Computed values

At the DFT (PBEsol) level, the band of the bend of SiH bonded to three Si (2 modes per cell) at the reacting site after the step GeH4(g) → GeH3* + H* (at two bonded surface atoms (bare Si and bare Si)) on H/Si(110) (H-capped everywhere but the reacting site) (lateral cell size 1.3 nm²) (remark: the product may have lower forms) shows an intensity-weighted band center in the harmonic approximation of 594 1/cm.

At the r²SCAN+rVV10 level, the band of the O-H stretch of hydrogen-bonded OH bonded to Si (the lower in wavenumber of 2 such; one mode per cell) on amorphous SiO2 with 4.1 OH per nm² (1.5 nm² cell) (remark: such values missed their lab check in r2SCAN+rVV10; one small patch, and a learned potential made the glass) shows a harm. freq. of 3443 1/cm and an ω_harm (D in place of H) of 2510 1/cm.